PET-MAD-S 1.6 (machine-learned potential) run on In5AlAs6 [P1, no. 1], neutral vacant As site (site 3 of 6), supercell size: 36 atoms, reference: pure elements finished: formation enthalpy = 2.96 eV
DFT (PBEsol) run on epsilon-dititanium nitride, neutral H interstitial, supercell size: 24 atoms, chemical potential limit: Ti-rich finished: formation enthalpy = -0.65 eV